Computed values

Q: What does DFT-PBEsol give for AuAgCs3I [C2/c]?
A: The energy of mixing from Cs3Au2I and Cs3Ag2I in the C2/c structure is 0.676 meV/atom.